formula & case & theory & remark & relaxation energy (charge 0, from the geometry of charge -1) [eV] & Huang Rhys factor (charge 0, from the geometry of charge -1) & effective phonon energy (charge 0, along the 0/-1 configuration coordinate) [meV] & relaxation energy (charge -1, from the geometry of charge 0) [eV] & Huang Rhys factor (charge -1, from the geometry of charge 0) & effective phonon energy (charge -1, along the 0/-1 configuration coordinate) [meV] \\
\hline
AlN & defect pair of a Sc substitutional on Al and the Al vacancy, net spin 3 μB at charge 0 and 2 μB at charge -1 & HISS & the spin is unsure; such values missed their lab check & 0.77 & 15 & 43 & 0.93 & 19 & 43 \\